## wurtzite BeO in P63mc, B on Be's site next to B on Be's site, charge -2
r2SCAN meta-GGA results
remark: such values missed their lab check, which had only other elements
initial-state Be 1s binding-energy shift from the perfect crystal (one atom 3.4 Å from the defect's centre): -1.61 eV
initial-state Be 1s binding-energy shift from the perfect crystal (one atom 3.5 Å from the defect's centre): -0.40 eV
initial-state Be 1s binding-energy shift from the perfect crystal (one atom 3.6 Å from the defect's centre): -0.87 eV